Calculated properties

potassium electro-sodalite (K₄Al₃Si₃O₁₂), at 300 K
functional: r2SCAN meta-GGA
remark: metallic, and in good metals electrons carry most of the heat; the lattice part leaves out scattering by electrons, so may be too high
phonon thermal conductivity: 2.1 W m-1 K-1
κ_L (isotopically pure): 2.1 W m-1 K-1
lattice thermal conductivity at a grain size of 100 nm: 1.8 W m-1 K-1
lattice thermal diffusivity: 1.3 mm²/s
volumetric specific heat at constant volume: 1.59 MJ/(m³ K)
mode-heat-capacity-weighted average anharmonic linewidth as a percentage of frequency: 3.1